| formula | space group | case | functional | remark | result |
|---|---|---|---|---|---|
| gas-phase dissociative ionization e⁻ + n-C4H10 → C2H5⁺ + C2H5 + 2 e⁻ | - | parent molecule: butane | B2GP-PLYP-D3(BJ)//ωB97X-D3(BJ) | this method's mean absolute error is over its lab check's limit | thermochemical threshold energy at 0 K 11.67 eV |
| In-Zn-O in the amorphous phase (In:Zn at. ratio 1:5) | - | Zn atom (bonded to 4 O; 2.26 Å from the defect) at an O vacancy holding one H (charge +1; as H on metal; the missing O was bonded to 1 In and 4 Zn; nearest metals Zn at 1.8 Å, Zn at 2.2 Å, In at 2.2 Å, Zn at 2.6 Å and Zn at 2.7 Å) | DFT (r2SCAN) | such values missed their lab check; a learned potential made the glass; the sign means little, as η is near 1 | quadrupole coupling C_Q of ⁶⁷Zn 9.0 MHz; field-gradient asymmetry η 0.97 |
| chlorine-covered α-cristobalite SiO2(101) at 4.9 Cl atoms/nm² | - | etch step (*O)3SiCl + HF(g) + HF(g) → (*O)3SiF + HCl(g) + HF(g) (HF replacing Cl, with a second HF as the proton's relay), 1.63 nm² supercell | r2SCAN+rVV10 | - | lower bound on the transition state's imaginary frequency 265 cm-1 |
| the transition state in the aqueous cleavage of the Ge-H bond of GeH(GeH3)2-H (a cluster model of germanium) by F⁻ | - | 4 further explicit waters, etchant at 1 mol/L, direct path with no adduct; at this point: Ge-F forms, Ge-H breaks and H transfer | ωB97M-V/SMD//B3LYP-D4 | - | Ge-H Wiberg bond order (bond to the leaving group) 0.22; intrinsic atomic orbital charge on the central Ge 0.52 e; intrinsic atomic orbital charge on the leaving H -0.25 e; Ge-F Wiberg bond order (forming bond) 0.44 |
| adsorbate-free Pt(111) | - | surface Pt atom (bonded to 9 Pt, and to 2 C of the adsorbate; 0.2 Å above the adsorbate-free surface's top heavy atom; one of 2 alike) beside the adsorbed product of the step RuCp2 → Ru(C5H5)* + C5H5*, adsorbed at an areal density of 0.94/nm² | r2SCAN on r2SCAN+rVV10 geometries | the program warned about the relaxation's electronic state; the product may have lower forms | Bader charge of Pt (ground state) 0.05 e; Bader charge of Pt (with the core hole, counting its charge) 0.09 e |
| atomic F adsorbed on Si-terminated PtSi(011) (axes b < a < c) | - | 1.58 nm² surface supercell | rev-vdW-DF2 | not checked against measurements; lies above a mixture of thinner and denser layers in rev-vdW-DF2; may be far too high, as forms that rebuild the surface were set aside | mean formation energy per adsorbate (5.7 per nm², against F2(g)) -4.37 eV |
| m-hafnium dioxide | - | oxygen self-interstitial (O_i), total magnetic moment 1 μB for q = +1 and 0 μB for q = 0 | DD-r2SCAN | such values missed their lab check | relaxation energy (charge 0, from the geometry of charge +1) 1.86 eV |
| Ga-Zn-O in the amorphous phase (Ga:Zn at. ratio 1:5) | - | Zn atom (bonded to 4 O; 3.05 Å from the defect) at interstitial H (charge +1; as a hydroxyl; nearest metals Zn at 2.4 Å, Zn at 2.5 Å, Zn at 2.5 Å, Zn at 2.6 Å and Zn at 2.6 Å) | DFT (r2SCAN) | not checked against measurements; a learned potential made the glass; without the cell's charged background, about 0.2 eV higher per unit of positive charge; with the core hole its sign may differ | initial-state Zn 1s binding-energy shift (relative to its element's mean in the defect-free film) -0.29 eV; initial-state Zn 1s binding-energy shift (relative to the same atom without the defect) 0.01 eV |
| clean TiN(100) surface | - | surface N atom (bonded to 5 Ti, and to Al of the adsorbate; 0.1 Å above the adsorbate-free surface's top heavy atom) beside intact adsorbed AlMe3, adsorbed at an areal density of 0.86/nm² | PBEsol ΔSCF on r2SCAN+rVV10 geometries | its lab check passed, but had no case like this | core-level N 1s binding energy (from the Fermi level, calibrated to one measured line) 397.33 eV; core-level N 1s binding-energy shift (relative to the substrate's own line) -0.10 eV |
| Rh(211): cyclo[C(O)CCHCH2CCHCHCH2]* → cyclo[CCCH2CHCHCCH2CH]* + O* | - | - | rev-vdW-DF2 | not checked against measurements | reaction energy (each species adsorbed separately) -0.10 eV |
| Si | Fd-3m | perfect screw dislocation, Burgers vector 1/2⟨110⟩, line along ⟨110⟩, core structure: glide set, reconstructed with a double period, dipole array with cores 19 Å apart | DFT (r2SCAN) | not checked against measurements | shortest Si-Si bond (at the core) 2.29 Å; longest Si-Si bond (at the core) 2.52 Å |
| zinc blende GaN with Sc on 41.7% of the cation sites | - | stress-free, one quasi-random Ga28Sc20N48 cell | DFT (r2SCAN) | not checked against measurements | energy relative to the wurtzite phase 45.2 meV per formula unit |